Computed values

With G0W0@ωB97X-D3(BJ)//ωB97X-D3(BJ), we obtain for gaseous IrCp(CO)(PF3) (name: carbonyl(cyclopentadienyl)(trifluorophosphine)iridium) (remark: not checked against measurements) a binding energy of occupied level 1 (counted from the highest, with levels of like energy grouped) of 7.7 eV, a binding energy of occupied level 2 (counted from the highest, with levels of like energy grouped) of 8.4 eV, a binding energy of occupied level 3 (counted from the highest, with levels of like energy grouped) of 9.4 eV, a binding energy of occupied level 4 (counted from the highest, with levels of like energy grouped) of 10.1 eV, a binding energy of occupied level 5 (counted from the highest, with levels of like energy grouped) of 10.5 eV and a binding energy of occupied level 6 (counted from the highest, with levels of like energy grouped) of 11.0 eV.
With HSE06-D3(BJ)//r2SCAN+rVV10, we obtain for the reaction N-H* + Mn(EtCp)2 → N-Mn(EtCp)* + EtCpH (first ligand exchange) on β-Si3N4 (0001) surface with NH2 and NH densities of 6.0 and 6.0 nm⁻², respectively (1.50 nm² supercell) (remark: r2SCAN+rVV10 missed its lab check on barriers; a higher saddle may lie on the way; a spin crossing wasn't calculated) an activation barrier (from the adsorbed state) of 0.85 eV and a reverse barrier (from the adsorbed products) of 0.34 eV.
Calculations on an N atom (in C11H24HfN3, which has no bond to the surface; bonded to H, 2 C and Hf) of reacted HfCp(NMe2)3 (turned into C11H24HfN3 (with H from the slab, with no bond to the surface)) on ruthenium (0001) bearing a complete H adlayer in the fcc positions (surface coverage 0.99 nm⁻²) with PBEsol ΔSCF on r2SCAN+rVV10 geometries (remark: not checked against measurements; other products may be lower; the hole is probably overscreened in this small cell; a charge-transfer final state, so the main line may lie higher) yield a core-level N 1s binding-energy shift (relative to N bonded to 2 C and Hf in gaseous HfCp(NMe2)3, a mean over 3 such atoms, after adding the adsorbate-free surface's work function) of 2.79 eV.
Calculations on a Pca2_1 Hf0.5Zr0.5O2 (111) slab in vacuum (6 cation layers) (polar axis c, Hf and Zr in alternate planes, with 1 × (OH⁻ added on the positive face and H⁺ added on the negative face), doped with 2 Gd for Hf and 1 O vacancy per 45 Å² cell, dopants in the middle layers) with LDA on r2SCAN+rVV10 geometries (remark: not checked against measurements; the doped film is only metastable; sensitive to the arrangement of H; its sign can depend on which middle layer the dopants took) yield a change on doping in the vacuum-level step (polarization's positive face minus polarization's negative face) of 0.36 eV.